1. Rb2TlBr3 (001) surface in Immm, d_slab = 21.5 Å: r2SCAN+rVV10 (remark: doubtful: it includes the strain energy of another functional's geometry) γ_surf 0.3 J/m2
2. ZrNi2Si2 (100) surface in I4/mmm, d_slab = 11.2 Å: mBEEF (remark: doubtful: it includes the strain energy of another functional's geometry) γ_surf 2.4 J/m2
3. La2Au6Al (11-20) surface in P-3m1, d_slab = 12.5 Å: PBEsol γ_surf 1.0 J/m2
4. Cd2OS (110) surface in I-42d, d_slab = 5.8 Å: MS2 (remark: doubtful: it includes the strain energy of another functional's geometry) γ_surf 0.6 J/m2
5. MoMn2Ga (110) surface in Fm-3m, d_slab = 8.2 Å: PBEsol γ_surf 2.4 J/m2
6. CaIrO3 in R-3, (0001) surface, 4.8 Å film: MACE-MPA-0 (machine-learned potential) γ_surf 0.7 J/m2
7. Ti2Bi (100) surface in I4/mmm, d_slab = 8.1 Å: BEEF-vdW (remark: doubtful: it includes the strain energy of another functional's geometry) γ_surf 1.2 J/m2
8. TiNbWAl (110) surface in F-43m, d_slab = 9.0 Å: r2SCAN γ_surf 2.3 J/m2
9. WGe2 in I4/mmm, (101) surface, 12.3 Å film: r2SCAN+SOC γ_surf 1.5 J/m2
10. CsClF2 (100) surface in C2/m, d_slab = 12.5 Å: PBEsol γ_surf 0.1 J/m2
11. RhAsP in P21/c, (110) surface, 8.0 Å film: LDA (remark: doubtful: it includes the strain energy of another functional's geometry) γ_surf 1.9 J/m2
12. ordered Ge0.75Si0.25C (010) surface in Cm, d_slab = 16.3 Å: PBEsol γ_surf 0.9 J/m2
13. Rh2Co3Ni in P3m1, (11-20) surface, 5.1 Å film: vdW-DF-cx (remark: doubtful: it includes the strain energy of another functional's geometry) γ_surf 3.1 J/m2
14. Ru3Rh2CoAl6 (001) surface in Immm, d_slab = 12.5 Å: WC (remark: doubtful: it includes the strain energy of another functional's geometry) γ_surf 2.6 J/m2
15. Y2CF2 in P-3m1, (11-20) surface, 7.3 Å film: WC (remark: doubtful: it includes the strain energy of another functional's geometry) γ_surf 1.5 J/m2
16. lautite (CuAsS), (110) facet, d_slab = 5.3 Å: vdW-DF-cx (remark: doubtful: it includes the strain energy of another functional's geometry) γ_surf 0.7 J/m2